Q: What does ωB97M-V/C-PCM//B3LYP-D4 give for the splitting of the silicon–hydrogen bond of Si(GeH₃)(OH)₂–H (a cluster mimicking SiGe) by HF dissolved in water (3 extra explicit H2O, [etchant] = 1 M, associative pathway) (remark: this method missed its lab check)?
A: The Gibbs free energy of the reactant complex relative to the separated reactants at 25 °C is 24.0 kJ mol⁻¹, the ΔG(separated reactants → TS1) for Si-F formation with 2 H transfers at 25 °C is 62.2 kJ mol⁻¹, the ΔG of the adduct intermediate with respect to the separate reactants at 25 °C is 53.5 kJ mol⁻¹, the free energy of the second transition state (Si–H bond breaking and hydrogen transfer) with respect to the isolated reactants at 25 °C is 68.7 kJ mol⁻¹ and the ΔG(separated reactants → product complex) at 25 °C is -94.6 kJ mol⁻¹.

Q: What does ωB97M-V//ωB97X-D3(BJ) give for the gas-phase dissociation BF3(PMe3) → BF2(PMe3) + F (remark: not checked against measurements)?
A: The bond dissociation energy (BDE) at 0 K is 6.98 eV.

Q: What does DFT-PBEsol give for an ordered alloy with Ga on 1 of 6 Al sites in aluminium nitride (space group P6₃mc) (WZ structure, P31m Al₅GaN₆ cell, charge state q = 0, tension ∥ [0001], other σ_ij = 0)?
A: The true tensile stress σ at ε = 1% is 3.34 GPa, the true tensile stress σ at ε = 2.5% is 8.43 GPa, the true tensile stress σ at ε = 5% is 16.9 GPa, the true tensile stress σ at ε = 7.5% is 24.9 GPa, the true tensile stress σ at ε = 10% is 31.8 GPa and the true tensile stress σ at ε = 12.5% is 37.0 GPa.

Task: estimate the ωB97M-V/C-PCM//B3LYP-D4 with no outer waters result for the aqueous equilibrium [Al(H2O)6]³⁺ + C6H6NO6³⁻ ⇌ [Al(C6H6NO6)(H2O)2] + 4 H2O (ligand, in any protonation state: nitrilotriacetate) (remark: the same calculation in ωB97M-V/SMD missed its lab check).
Answer: log₁₀ K_bind (25 °C) 64.7

Task: estimate the a collision-limit estimate on CCSD(T)//PBE0-D3(BJ) result for the gas-phase reaction OsO3 → OsO2 + O (remark: not checked against measurements; a large T1 diagnostic).
Answer: maximum possible log10 k∞ at 200 °C, k∞ in s⁻¹ -48.0, maximum possible log10 k∞ at 300 °C, k∞ in s⁻¹ -36.4 and maximum possible log10 k∞ at 400 °C, k∞ in s⁻¹ -28.4

Q: What does HSE06+rVV10 on r2SCAN+rVV10 geometries give for Pt adatom on a free-standing 1T-PtSe₂ monolayer containing a single top-layer Se vacancy (remark: not checked against measurements)?
A: The through-layer migration barrier for an atom landing on the upper face, relative to its landing site is 2.95 eV and the out-of-plane diffusion barrier across the sheet from the bottom side, from the landing site is 0.72 eV.

Q: What does transition-state theory on r2SCAN+rVV10 give for the reaction benzotriazole → C6H4N3* + H* (by N-H scission, opening one of the surface's Si-O bonds) on a-SiO₂ (4.1 OH/nm²) (cell footprint 1.45 nm², gas pressure set to 10 Pa) (remark: this method missed its lab check on sticking probabilities; one patch of a glass that a learned potential made; the product can fall back, so it assumes a further step that takes 1 s; the slab has a lower form; with estimated vibrations)?
A: The log10(net TOF / s⁻¹) at 150 °C, without competing reactions is -11.1, the log10(net TOF / s⁻¹) at 250 °C, without competing reactions is -10.6, the log10(net TOF / s⁻¹) at 350 °C, without competing reactions is -11.3 and the log10(net TOF / s⁻¹) at 450 °C, without competing reactions is -11.8.

Task: estimate the RPBE on rescaled r2SCAN geometries result for the Al-O pair (Al on Cu's site and interstitial O) in copper (space group Fm3̄m) (supercell: 108 sites, separation: 1.73 Å, shared host neighbors: none, Cu neighbors of O: 3) (remark: not checked against measurements).
Answer: binding energy (positive for attraction) 0.580 eV

Task: estimate the DFT-r2SCAN result for an O atom (bonded to 2 In and 2 Zn; to 3 In and 1 Zn without the defect; 2.93 Å from the defect) at an O vacancy holding two H (charge 0; as two H on metals; the missing O was bonded to 4 In and 1 Zn; nearest metals Zn at 1.7 Å, In at 2.4 Å, In at 2.6 Å, In at 2.7 Å and In at 2.7 Å) in amorphous In-Zn-O with In:Zn = 5:1 (remark: not checked against measurements; a learned potential made the glass; with the core hole its sign may differ).
Answer: initial-state ΔBE(O 1s) vs. the O mean in the defect-free film 0.06 eV and initial-state contribution to the O 1s binding energy shift, referenced to the same atom with no defect present 0.12 eV

Q: What does r2SCAN molecular dynamics give for the recoil ejection of Cl from the surface of Cl/Ru(0001) at a coverage of 1.3 atoms/nm² (individual trajectory of chlorine recoiling perpendicularly outward from the very top of the slab, initial kinetic energy 4.048 eV, 3 Cl–Ru bonds to the surface, 0 K, 0.76 nm² cell)?
A: The force on chlorine directed back towards the surface at 12.99 fs is 2.03 eV/Å, the force on chlorine directed back towards the surface at 24.35 fs is 1.91 eV/Å, the force on chlorine directed back towards the surface at 40.87 fs is 1.41 eV/Å, the force on chlorine directed back towards the surface at 62 fs is 0.89 eV/Å and the force on chlorine directed back towards the surface at 83.69 fs is 0.43 eV/Å.

Q: What does r2SCAN+rVV10//rev-vdW-DF2 give for Cu(hfac)2 adsorbed on Al-terminated θ-CuAl2(001) precovered with 1.6 CH3CH(CH2)CH3 per nm² (1.83 nm² cell, hfac: hexafluoroacetylacetonate) (remark: the same calculation in rev-vdW-DF2 missed its lab check on clean surfaces; the surface itself rearranges; an adsorbed state may be short-lived; it may split as it lands; the layer has a lower arrangement that the search missed)?
A: The adsorption energy E_ads (negative = bound) is -6.69 eV and the adsorption energy relative to that on the clean surface (positive = destabilized) is -0.18 eV.

Task: estimate the LAK + Boltzmann transport with a constant mean free path result for NbIrSi (space group Pnma) (r²SCAN geometry, b < a < c setting) (remark: the same calculation in r2SCAN missed its lab check).
Answer: Hall carrier density at 295 K from the absolute value of the average Hall coefficient 1.67 ×10²² cm⁻³ and carrier Hall mobility normalised to a mean free path of 1 nm at 295 K 0.779 cm² V⁻¹ s⁻¹

Q: What does DFT-PBEsol give for cluster of 2 Au atoms on Al(111) (prior to any reaction with the substrate) (remark: the same calculation in r2SCAN+rVV10 missed its lab check)?
A: The energy of the heaped or upright form less the flat-lying form is 1.71 eV.

Q: What does DD-r2SCAN give for Cu in an interstitial position (Cuᵢ) in monoclinic hafnium dioxide (space group P2₁/c) (total magnetization (μB): 0 for q = +1, 1 for q = 0) (remark: one charge is never the lowest (negative U))?
A: The ΔQ in the one-dimensional configuration coordinate diagram (+1/0) is 3.09 amu^½ Å and the maximum displacement of any atom between the q = +1 and q = 0 geometries is 0.18 Å.

Task: estimate the HSE06-D3//r2SCAN+rVV10 result for adsorbed Mo(CO)₆ on a fluorinated monoclinic ZrO₂ (1̄11) surface carrying 18.0 F atoms per nm² (molecular adsorption, coverage 0.75 nm⁻²) (remark: not checked against measurements; the surface is metastable, as it has a lower form; a bond of the surface opens).
Answer: adsorption energy (negative if bound) -0.81 eV

Q: What does HISS give for hydrogen interstitial in low-density a-InGaZnO₄ with a density of 4.75 g cm⁻³ (simulation cell of 168 atoms, sample ID 2, Fermi level at the conduction band bottom, energies vs. ½H₂) (remark: a learned potential made the glass; not checked against measurements)?
A: The E_f at the most stable site (q = +1) is -0.70 eV and the ΔE_f(q = -1) at the lowest-energy site, with q = -1 limited to the hydride is 0.03 eV.